compound & symmetry & system & theory & remark & result \\
\hline
(Li, Hf)-codoped w-GaN with Li on 2.08% and Hf on 4.17% of cation sites & - & zero stress, single Ga$_{45}$Hf$_{2}$LiN$_{48}$ SQS, homogeneous polarization switching via the nonpolar h-BN-like phase & r2SCAN+rVV10 & this method missed its lab check; real films switch at far lower fields & intrinsic coercive field from the path's steepest slope (forward) 34.9 MV/cm; intrinsic coercive field from the path's steepest slope (backward) 34.9 MV/cm \\
H-covered Ge(100)-p(2×1) with all dimers doubly occupied (one H per dimer Ge) & - & F atom (bonded to Ge of the surface; 0.7 Å above the adsorbate-free surface's top heavy atom) of reacted ClF3 (split into ClF (on H) and 2 × F (on Ge)), at a coverage of 0.78/nm² & HSE06 ΔSCF on r2SCAN+rVV10 geometries & not checked against measurements; other products may be lower & core-level F 1s binding-energy shift (relative to F bonded to Cl in gaseous ClF3, a mean over 3 such atoms) -4.10 eV \\
surface reaction MoF$_{6}$_ads → MoF$_{5}$_ads + F_ads on Mo(321) with 5.4 × 10¹⁴ cm⁻² of preadsorbed CH$_{3}$ & - & 1.11 nm² surface supercell & harmonic transition-state theory on r2SCAN+rVV10//rev-vdW-DF2 & the same calculation in rev-vdW-DF2 missed its lab check on clean surfaces' barriers; it may split as it lands; may be too fast, as any rise to the separated fragments isn't counted; further bonds break past the saddle & log10 of the forward rate constant in s⁻¹ (200 °C) 12.5; log10 of the forward rate constant in s⁻¹ (300 °C) 12.5; log10 of the forward rate constant in s⁻¹ (400 °C) 12.5 \\
a-In-Ga-O (cation ratio In:Ga = 2:1) & - & O atom (bonded to 2 In and 1 Ga; 3.44 Å from the defect) at an O vacancy holding one H (charge +1; as H on metal; the missing O was bonded to 4 In; nearest metals In at 2.2 Å, In at 2.2 Å, In at 2.5 Å, In at 2.6 Å and Ga at 3.6 Å) & DFT-r2SCAN & such values missed their lab check; a learned potential made the glass & quadrupole coupling C_Q of ¹⁷O 4.26 MHz; field-gradient asymmetry η 0.69 \\
non-defect Si-O bond near the interface of a-SiO$_{2}$ covered by a-Hf$_{0.5}$Zr$_{0.5}$O$_{2}$ & - & 1.5 Å into the amorphous SiO2 from interface 1, total charge 0, reaction: Si-O + H2O → Si-OH + H-O & r2SCAN+rVV10 & one path at one site in one model; an end point may not be fully relaxed; may include a change elsewhere in the stack; not checked against measurements & reaction energy (final less initial state) -0.05 eV \\
(100)-oriented LiF surface & - & ligand transfer F* + SiBr4 → Br* + SiFBr3, which hands Br to a top Li atom (originally bonded to 5 F), surface unit cell of 1.18 nm² & r2SCAN+rVV10 & not checked against measurements & adsorption energy before reaction (negative if bound) -0.45 eV; reaction energy (from the separated reactants to the separated products) -0.22 eV; reaction energy (from the separated reactants to the adsorbed products, before desorption) -0.73 eV; desorption energy of the gaseous product 0.51 eV \\
isolated slab with 6 metal-atom layers built from bulk ferroelectric Pca21 HfO$_{2}$ in the (001) orientation & - & polar c axis, 2 H$_{2}$O adsorbed on each surface per 26 Å² cell, surfaces labeled by the as-cut polarization & LDA on r2SCAN+rVV10 geometries & not checked against measurements; the film left that phase as it relaxed, and what it became depends on the search; sensitive to the arrangement of H & vacuum level at the polarization's positive face minus that at its negative face -0.45 eV \\
clean Si-Co-Si trilayer-terminated CoSi$_{2}$(111) & - & Br atom (bonded to Ti, and to Si and Co of the surface; one of 2 alike) of intact adsorbed TiBr4, at a coverage of 0.91/nm² & r2SCAN+rVV10 & partly dissociated, with a bond stretched by over 18%; at best metastable, as a reacted form is lower & bond length Br-Ti 2.89 Å; bond length Br-Si (to the surface) 2.45 Å; bond length Br-Co (to the surface) 2.61 Å; height above the adsorbate-free surface's top heavy atom 2.0 Å \\
TiN & Fm-3m & ordered alloy with C on 1 of 8 N sites, neutral Ti8N7C cell of symmetry Fm-3m, in tension along [100], other stresses relaxed & DFT-r2SCAN & - & transverse strain (along [010], at 15% tensile strain) -2.2 %; transverse strain (along [010], at 17.5% tensile strain) -2.5 %; transverse strain (along [010], at 20% tensile strain) -2.8 % \\
ZrO$_{2}$($\bar{1}$11) (monoclinic, hydroxylated, 4.5 bridging OH/nm²) & - & band of the Zr-O stretch of O bonded to Mo and Zr (mixed with the antisymmetric Zr-O stretch of O bonded to Mo and three Zr; Mo-O stretch of O bonded to Mo and three Zr; one mode per cell) at the reacting site after the step O-H* + MoO2Cl2 → O-MoO2Cl* + HCl, 1.3 nm² supercell & rev-vdW-DF2 & the product may have lower forms & mean length of the stretching bonds 2.249 Å \\
vacancy-compensated Na-doped Pca2₁ HfO$_{2}$, Na on 6.25% of cation sites and vacancies on 4.69% of O sites & - & cell and ions relaxed to zero stress, single Hf$_{30}$Na$_{2}$O$_{61}$ SQS cell & r2SCAN+rVV10 & not checked against measurements & calculated band gap (counting any defect levels) 4.38 eV \\
Al$_{2}$O$_{3}$/GaN(0001) & - & Ga atom (bonded to 1 H at 1.77 Å, 3 N at 1.98 to 2.09 Å and 1 O at 2.04 Å; bonded to the added H; 0.7 Å into the GaN from the interface at the Ga face (0001) of GaN) at interstitial H (charge -1; 0.1 Å into the amorphous Al2O3 from the interface at the Ga face (0001) of GaN) in a stack & PBEsol ΔSCF on HSE06 geometries & atoms' shifts narrowly missed their lab check; one small model of the interface; the glass has partly ordered & core-level Ga 2p binding-energy shift (relative to the same atom without the defect) -0.81 eV; initial-state part of the Ga 2p shift (relative to the same atom without the defect) -0.73 eV; final-state (screening) part of the Ga 2p shift (relative to the same atom without the defect) -0.08 eV \\
CaF2 & Fm-3m & Y on Ca's site next to interstitial H, in its lowest form at each charge & DFT-HSE06 & not checked against measurements & change in formation energy at a hydrostatic volume change of -1.5% (charge 0) 21 meV; change in formation energy at a hydrostatic volume change of +1.5% (charge 0) -19 meV; change in formation energy at -2% biaxial strain in the (001) plane in the most favourable orientation (charge 0) 19 meV; change in formation energy at +2% biaxial strain in the (001) plane in the most favourable orientation (charge 0) -68 meV; change in formation energy at -1% strain under uniaxial stress along [110] in the most favourable orientation (charge 0) 4 meV; change in formation energy at +1% strain under uniaxial stress along [110] in the most favourable orientation (charge 0) -8 meV \\
reaction AlH3(N(CH3)3)* → AlH3* + N(CH3)3* on Al-terminated RuAl(100) precovered with 2.5 acac per nm² & - & 1.61 nm² cell, acac: acetylacetonate & harmonic transition-state theory on RPBE//rev-vdW-DF2 & the barrier may be too high, as the path starts above the reactants' lowest state; may be too fast, as any rise to the separated fragments isn't counted & log10 of the reaction probability per collision from the gas (300 °C, if the layer doesn't block it) -12.4 \\
amorphous InGaZnO_x (In/Ga/Zn molar ratio 1/3/2) & - & O atom (bonded to 1 In, 1 Ga and 2 Zn; 3.38 Å from the defect) at an O vacancy holding one H (charge -1; as H on metal; the missing O was bonded to 2 Ga and 1 Zn; nearest metals Ga at 1.6 Å, Zn at 1.7 Å, Ga at 1.9 Å, Ga at 2.9 Å and Zn at 3.4 Å) & DFT-r2SCAN & such values missed their lab check; a learned potential made the glass; it may ionize in a larger cell; metals trap two of the electrons, and in HSE06 such forms are almost never as stable as charge +1; the sign means little, as η is near 1 & quadrupole coupling C_Q of ¹⁷O -2.84 MHz; field-gradient asymmetry η 0.91 \\
hafnium zirconium oxide (HfZrO$_{4}$) & Pc, #7 & defect pair of substitutional Ti on the Hf site and substitutional F on the O site, polar orthorhombic phase, Hf and Zr in alternate (001) planes, charge 0, spin 1/2, on the O site with 2 Hf and 1 Zr at a mean 2.11 Å, about C1 symmetry, nucleus: Ti with 6 O at 2.02 to 2.43 Å and 1 F at 2.15 Å, part of the defect and with the most spin & DFT-HSE06 & transition-metal guests' couplings missed their lab check; much of the isotropic part may be the PAW potential's error; the orbital term is left out, and may be large & principal ⁴⁷Ti hyperfine value (smallest in size) 24.7 MHz; principal ⁴⁷Ti hyperfine value (middle in size) 32.9 MHz; principal ⁴⁷Ti hyperfine value (largest in size) 82.6 MHz; core-polarization part of the isotropic ⁴⁷Ti hyperfine coupling 62.2 MHz \\
second intermediate in the aqueous cleavage of the Si-Si bond of SiH(OSiH3)(SiH3)-SiH3 (a cluster model of silicon's native oxide) by OH⁻ with N(CH3)4⁺ & - & 3 further explicit waters, etchant at 1 mol/L, its parts already together, associative path; at this point: with the bond broken and a new group on the center & ωB97M-V/SMD//B3LYP-D4 & - & intrinsic atomic orbital charge on the central Si 1.19 e; intrinsic atomic orbital charge on the leaving Si -0.25 e \\
amorphous InGaZnO_x (In/Ga/Zn molar ratio 1/4/1) & - & O atom (of a hydroxyl; neighbours Zn at 2.01 Å (which has 4 O), In at 2.27 Å (5 O), In at 2.62 Å (7 O); H at 0.970 Å; 0.97 Å from the defect) at interstitial H (charge +1; as a hydroxyl; nearest metals Zn at 2.4 Å, In at 2.7 Å, In at 2.8 Å, Zn at 2.9 Å and Ga at 3.2 Å) & r2SCAN with half a core hole & such values missed their lab check; a learned potential made the glass & shift of the onset of the O K-edge absorption (relative to the same atom without the defect) 2.28 eV; shift of the centroid of the O K-edge absorption (relative to the same atom without the defect) 1.36 eV \\
Zr & P6$_{3}$/mmc, #194 & B interstitial defect, energetically favored site, boron surrounded by 6 Zr, supplied by B$_{2}$H$_{6}$ decomposition giving off H$_{2}$ & r2SCAN+rVV10 on rescaled r2SCAN geometries & the same calculation in r2SCAN missed its lab check on heats of solution & solution energy (without zero-point energy) -0.57 eV; solution energy (with zero-point energy from r2SCAN) -0.92 eV \\
wurtzite Al$_{0.67}$Sc$_{0.33}$N with 8.33% Hf on the cation sublattice and 8.33% C on the anion sublattice & - & σ = 0, Al$_{28}$Sc$_{16}$Hf$_{4}$C$_{4}$N$_{44}$ SQS (one configuration), lowest path found for P reversal of 48 f.u., no constraint on the path & r2SCAN+rVV10 & - & volume per cation site (at the transition state) 23.56 Å³; c/a ratio (at the transition state) 1.394; calculated band gap (at the transition state) 1.68 eV \\
pristine Ta(110) & - & C atom (in C2H4; bonded to 3 H and C) of reacted GaEt3 (split into C2H5Ga (on Ta), C2H5 (on Ta), C2H4 (on Ta) and H (on Ta)), at a coverage of 0.81/nm² & r2SCAN ΔSCF on r2SCAN+rVV10 geometries & its lab check passed, but had no case like this; other products may be lower & core-level C 1s binding energy (from the Fermi level, calibrated to one measured line) 285.01 eV \\
α-cristobalite SiO$_{2}$(101) surface with 4.9 single silanol groups per nm² & - & C atom (in C2H5OSb; bonded to 2 H, O and C) of the adsorbed product of the step O-Sb(OEt)2* + H → O-Sb(OEt)* + EtOH (earlier: Sb(OEt)3 binds at O-H and loses OEt as EtOH), at a coverage of 0.61/nm² & HSE06 ΔSCF on r2SCAN+rVV10 geometries & its lab check passed, but had no case like this; the product may have lower forms; less sure, as electrons probably drifted into a level that the hole pulls down & core-level C 1s binding energy (from the vacuum level of the adsorbate-free surface, calibrated to one measured line) 291.45 eV \\
fluorinated wurtzite ZnO(10$\bar{1}$0) (F coverage 11.9 nm⁻²) & - & surface Zn atom (bonded to 2 O and 2 F, and to F of the adsorbate; 2.7 Å below the adsorbate-free surface's top heavy atom) beside reacted HF (split into F (on Zn) and H (on O)), at a coverage of 0.75/nm² & PBEsol ΔSCF on r2SCAN+rVV10 geometries & its lab check passed, but had no case like this; the surface is metastable, as it has a lower form; other products may be lower & core-level Zn 2p3/2 binding-energy shift (relative to the substrate's own line) 0.72 eV \\
amorphous Ta2O5 with 4.7 OH per nm² & - & O atom (in C3H8AlO2; bonded to H and Al) of the adsorbed product of the step O-AlMe(OiPr)* + H2O → O-Al(OH)(OiPr)* + CH4 (earlier: AlMe2(OiPr) monomer binds at O-H and loses Me as CH4), coverage 0.79 per nm² & r2SCAN ΔSCF on r2SCAN+rVV10 geometries & not checked against measurements; one small patch, and a learned potential made the glass; the surface is metastable, as it has a lower form; the product may have lower forms & core-level O 1s binding-energy shift (relative to O bonded to 2 H in gaseous H2O) -4.03 eV; initial-state part of the O 1s shift (relative to O bonded to 2 H in gaseous H2O) -1.42 eV; final-state (screening) part of the O 1s shift (relative to O bonded to 2 H in gaseous H2O) -2.61 eV \\